Simulation summary

Formula & Case & Method & Remark & Result \\
\hline
(CH$_{3}$)$_{3}$CNH$_{2}$ adsorbed on the Mo(110) surface precovered with 8.0 × 10^14 Cl atoms/cm² & lateral cell area: 1.12 nm² & RPBE//rev-vdW-DF2 & the same calculation in rev-vdW-DF2 missed its lab check on clean surfaces; the layer rearranges into a higher form than its reference, and a lower one may exist & adsorption energy (negative values indicate binding) 1.02 eV; shift in adsorption energy vs. the clean surface (positive if weaker) 1.38 eV \\
SiH$_{3}$N(CH$_{3}$)$_{2}$ on tetragonal WSi$_{2}$(112), Si-terminated, precovered with CH$_{3}$ (4.8 nm⁻²) & lateral cell area: 1.24 nm² & r²SCAN+rVV10//rev-vdW-DF2 & the same calculation in rev-vdW-DF2 missed its lab check on clean surfaces & adsorption energy (negative values indicate binding) -0.34 eV \\
octafluorocyclobutane adsorbed on bare In0.5Ga0.5As(110) & adsorbed without dissociation, 0.69/nm² & rev-vdW-DF2//r²SCAN+rVV10 & the same calculation in r2SCAN+rVV10 missed its lab check; the alloy is an ordered stand-in & E$_{ads}$ (negative for stable adsorption) -0.29 eV \\
Ir(CH$_{2}$CHCH$_{2}$)(CO)$_{3}$ on CH$_{2}$CHCH$_{2}$/Ir(211) at a precoverage of 2.2 CH$_{2}$CHCH$_{2}$/nm² & lateral cell area: 1.82 nm² & optB88-vdW//rev-vdW-DF2 & the same calculation in rev-vdW-DF2 missed its lab check on clean surfaces; it may split as it lands & adsorption energy (negative values indicate binding) -3.40 eV \\
Zr(NEtMe)4 adsorbed on bare Pd(111) & coverage 0.61 per nm², intact & r²SCAN+rVV10 & this method missed its lab check & E$_{ads}$ (negative for stable adsorption) -3.85 eV \\
RuH2(PF3)4 adsorbed on Al-terminated RuAl(100) precovered with 14.9 Al per nm² & 1.61 nm² cell & rev-vdW-DF2 & this method missed its lab check on clean surfaces; the layer is metastable & adsorption energy (negative values indicate binding) -0.63 eV \\
SiH$_{3}$Cl adsorbed on Si-terminated PtSi(011) (axes b < a < c) with 15.8 Si per nm² adsorbed beforehand & lateral cell area: 1.58 nm² & RPBE//rev-vdW-DF2 & the same calculation in rev-vdW-DF2 missed its lab check on clean surfaces; the search may have missed a lower arrangement of the layer & adsorption energy (negative values indicate binding) 0.20 eV; shift in adsorption energy vs. the clean surface (positive if weaker) 0.01 eV \\
Al(C2H5)3 adsorbed on Al-terminated θ-CuAl2(001) precovered with 2.2 Me-amd per nm² & 1.83 nm² cell, Me-amd: N,N'-dimethylacetamidinate & rev-vdW-DF2 & this method missed its lab check on clean surfaces; the surface itself rearranges; the layer has a lower arrangement that the search missed & adsorption energy (negative values indicate binding) -1.22 eV \\